First-principles data

Formula	Space group	Case	Method	Mean radial displacement of the defect's first coordination shell (positive outward) [Å]	Largest displacement magnitude among host-lattice atoms [Å]
orthorhombic Ba₂CuF₆	Cmce	neutral Cu-site vacancy, 36-atom cell	r²SCAN	0.284	0.692
tetragonal CsRb₂IrO₄	I-4m2	neutral O-site vacancy, 32-atom cell	r²SCAN	0.260	0.603
orthorhombic Sc₆Ir₅Pt	Cmmm	neutral Sc antisite on the Ir site (site 1 of 3), 36-atom cell	r²SCAN	0.024	0.154
hexagonal Co₂PdNi	P-6m2	neutral Ni-site vacancy, 36-atom cell	r²SCAN	-0.016	0.037
Zr3Ta2Ti3Si8	Pm	neutral Zr vacancy (site 2 of 3), 32-atom cell	r²SCAN	-0.066	0.115
Cs2CaCd2O4	C2/m	neutral Ca-on-Cd antisite, 27-atom cell	HSE06	0.025	0.090
orthorhombic Ta₂Nb₆AsP₇	Amm2	neutral Nb-site vacancy (site 4 of 4), 32-atom cell	r²SCAN	-0.040	0.117
monoclinic In₅GaAl₂As₈	Pm	neutral Al-site vacancy (site 1 of 2), 32-atom cell	r²SCAN	-0.042	0.114
monoclinic ZrTiGe₂O₈	Cm	neutral O-site vacancy (site 7 of 8), 36-atom cell	GGA-PBEsol	0.090	1.481
Ca2Pd3Sb2	C2/m	neutral Sb vacancy, 28-atom cell	r²SCAN	-0.052	0.364
cubic Sc₃GaN	Pm-3m	neutral Ga antisite on the N site, 35-atom cell	r²SCAN	0.186	0.186
orthorhombic K₂NaI₃	Immm	neutral K-site vacancy, 30-atom cell	r²SCAN	0.043	0.155